Pb2TiO(SeO3)2ClF in P21
functional: HSE06 hybrid DFT
calculated direct band gap: 3.78 eV
expt.: band gap = 3.34 eV (monoclinic)

Cu4SnP10 in R3m
functional: HSE06 hybrid DFT
calculated direct band gap: 1.49 eV

Cs2AsTe3 in P21/c
functional: HSE06 hybrid DFT
calculated direct band gap: 1.62 eV
mass per unit volume: 4.47 g/cc
decomposition energy (negative if stable): 2 meV/atom

monoclinic V₆O₅F₁₉ in Cm
functional: r2SCAN+U+rVV10
calculated direct band gap: 1.82 eV

trigonal Pb₂Bi₂Po₂S₃ in P-3m1
functional: HSE06 hybrid DFT
calculated direct band gap: 0.64 eV
calculated energy gap including spin-orbit interaction: 0.00 eV

AlSiO₃(OH) phase Egg
functional: HSE06 hybrid DFT
calculated direct band gap: 8.09 eV

orthorhombic SrZrSe₃ (strontium zirconium selenide) in Pnma
functional: HSE06 hybrid DFT
calculated direct band gap: 0.83 eV

monoclinic Na₂CeO₃ (sodium cerate) in C2/c
functional: HSE06 hybrid DFT
calculated direct band gap: 4.36 eV
calculated energy gap including spin-orbit interaction: 4.27 eV

RaLa2Sc2O7 in P42/mnm
functional: HSE06 hybrid DFT
calculated direct band gap: 5.29 eV
mass per unit volume: 6.63 g/cc
decomposition energy (negative if stable): -32 meV/atom

monoclinic YTa₃O₉ in P2₁/m
functional: HSE06 hybrid DFT
calculated direct band gap: 5.09 eV
calculated energy gap including spin-orbit interaction: 4.89 eV

orthorhombic ordered Na₀.₈Li₀.₂F in Immm
functional: HSE06 hybrid DFT
calculated direct band gap: 8.87 eV

AgPtO2 in P2/m
functional: HSE06 hybrid DFT
calculated direct band gap: 1.93 eV
calculated energy gap including spin-orbit interaction: 1.65 eV